{"compound": "Zr (0001) [P63/mmc] deposited on TaSi2 (0001) [P6422]", "method": "r²SCAN+rVV10", "work of separation [J/m²]": 4.44, "shortest distance across [Å]": 2.53, "contact potential [eV]": 0.16}